Crystal, Space group, Theory, Result
CsTlPdBr4, Pmmm, r2SCAN+rVV10, effective mass of electrons 0.95 m_e
Ba4MnRuO8, Cmmm, r2SCAN+U, Néel point 21 K; magnetic transition temperature (MFA) 66 K; Curie–Weiss temperature -98 K